DFT results

Compound & Case & Method & Remark & ¹⁷O quadrupole coupling C_Q (eQV_zz/h) [MHz] \\
\hline
a-InGaZnO4 at a low density of 5.53 g/cm³ & O atom (bonded to 3 In; 3.19 Å from the defect) at an O vacancy holding two H (charge 0; as two H on metals; the missing O was bonded to 2 In and 2 Zn; nearest metals In at 2.0 Å, Zn at 2.2 Å, In at 2.3 Å, Zn at 2.5 Å and Zn at 3.5 Å) & HSE06 on r2SCAN geometries & such values missed their lab check; a learned potential made the glass & 3.91 \\